{"formula": "Cu4Ga3AlO8", "sg": "No. 10", "xc": "DD-r2SCANH", "theoretical widest gap near the Fermi level [eV]": 3.203, "theoretical gap between filled and empty levels [eV]": 3.203}
{"formula": "Pd5Cu4", "sg": "No. 139", "xc": "HSE03", "theoretical band gap [eV]": 0.00}
{"formula": "Sb2OS2 (antimony oxysulfide)", "sg": "No. 36", "case": "(1 0 0)-oriented surface, 3.9 Å thick film", "xc": "HSE06", "remark": "doubtful: the cells may differ in a second way, such as a distortion that only some of them made, so their differences needn't come from the stated change", "electron affinity [eV]": 3.87}
{"formula": "VSnPtSe6", "sg": "No. 8", "xc": "r2SCAN+D3(BJ)", "lattice constant a [Å]": 19.48, "lattice constant b [Å]": 3.695, "lattice constant c [Å]": 5.612, "density [g/cm³]": 6.893, "mean distance to the nearest neighbour [Å]": 2.537, "β of the conventional cell [°]": 90.84}
{"formula": "Mg2Sc2Pt3", "sg": "No. 166", "case": "(10-11)-oriented surface, 11.6 Å thick film", "xc": "HSE06", "density of states within about 0.2 eV of the Fermi level [states/eV per atom]": 0.408}
{"formula": "ScPtAgIn", "sg": "F-43m", "xc": "PBEsol", "volume [Å³/atom]": 17.8}
{"formula": "Hf3PtSe8", "sg": "No. 12", "case": "sheet, 1L", "xc": "HSE06+D3", "theoretical band gap [eV]": 1.26}
{"formula": "Rb2NbO3F", "sg": "No. 107", "case": "(1 0 0)-oriented surface, 8.0 Å thick film", "xc": "HSE06", "electron affinity [eV]": 0.83}
{"formula": "Pt2NiAg", "sg": "No. 166", "xc": "PBEsol", "elastic constant C12 [GPa]": 165.0, "elastic constant C13 [GPa]": 146.1, "elastic constant C33 [GPa]": 325.7, "elastic constant C44 [GPa]": 50.96, "largest spin moment on one atom [μB]": 0.796, "Poisson's ratio (Hill average)": 0.349}
{"formula": "CaI2 (calcium iodide)", "sg": "No. 166", "case": "sheet, 1L", "xc": "r2SCAN+rVV10", "ionization energy [eV]": 7.06}
{"formula": "Pt3Sn4", "sg": "No. 12", "xc": "PBEsol", "lattice constant a [Å]": 7.434, "lattice constant b [Å]": 4.276, "lattice constant c [Å]": 9.580, "density [g/cm³]": 11.96, "mean distance to the nearest neighbour [Å]": 2.704, "mean distance from Pt to its 8 nearest neighbours [Å]": 2.767}
{"formula": "Rh3BSn", "sg": "No. 140", "case": "(1 0 0)-oriented surface, 8.6 Å thick film", "xc": "r2SCAN+SOC", "work function [eV]": 4.36}
{"formula": "Ni3AsS", "sg": "No. 26", "xc": "r2SCAN", "formation energy [eV/atom]": -0.33}
{"formula": "Na2ZrF6", "sg": "P-31m", "case": "neutral O interstitial, 27-atom cell", "xc": "HSE06", "theoretical widest gap near the Fermi level [eV]": 6.374, "theoretical gap between filled and empty levels [eV]": 6.374}
{"formula": "Mg6Sb2N", "sg": "No. 225", "xc": "r2SCAN-L", "volume [Å³/atom]": 19.0}
{"formula": "MgAu6", "sg": "No. 123", "case": "silver incorporated on the gold sublattice (8-fold site), site fraction 1/24", "xc": "PET-OMat-S (machine-learned potential)", "substitution energy [eV]": 0.08}